r²SCAN run on LaRhAsO (space group P4/nmm) finished: site moments (Rh) = 0.24 μB
r²SCAN run on MnV4S8 (space group F-43m) finished: site moments (Mn) = 3.99 μB, site moments (V) = 1.47 μB
r²SCAN run on CuMgZn2S4 (space group I-42m) finished: site moments (Cu) = 0.32 μB, site moments (S) = 0.08 μB
r2SCAN+rVV10 run on RbAlUS4 (space group P-1) finished: site moments (U) = 1.92 μB